First-principles data

Se2 Te1 Y2 [Immm] was studied in AMSET without the carriers' screening of phonons (r²SCAN's bands fitted to HSE06's, with spin-orbit coupling), where its p-type carrier mobility at 600 K computed with AMSET equals 11 cm²/(V s), its AMSET-calculated p-type power factor maximized over carrier concentration at 600 K equals 5.5 μW/(cm K²), its Seebeck coefficient calculated with AMSET at 600 K and a hole concentration of 10¹⁹ cm⁻³ equals 357 μV/K, its dimensionless figure of merit at 600 K, optimized over hole concentration, for an assumed phonon thermal conductivity equals 0.27, its AMSET hole mobility along the second-best axis at 600 K equals 10 cm²/(V s) and its polar optical phonon scattering rate of holes in the pure crystal at 600 K equals 261.2 per ps.